Calculated properties

CSi<sub>4</sub>Sn (space group Imm2)
functional: HSE06
formation energy: 0.39 eV/atom

AlCs<sub>3</sub>H<sub>3</sub>Sb<sub>3</sub>Sc<sub>2</sub> (space group R3)
functional: HSE06
calculated band gap: 2.21 eV